[r²SCAN on HSE06 geometries] c-Si, nitrogen-oxygen pair (N_Si–O_i), charge 0, spin 1/2, about C1 symmetry, nucleus: Si with 4 Si at 2.35 to 2.36 Å, 5.81 Å from the atom with the most spin: atomic spin population (Voronoi partitioning) = 0.018 electrons